First-principles data

According to r2SCAN, BaMg2Ge2O7 [C2/c] (NM calculation) has a formation energy of -2.52 eV per atom.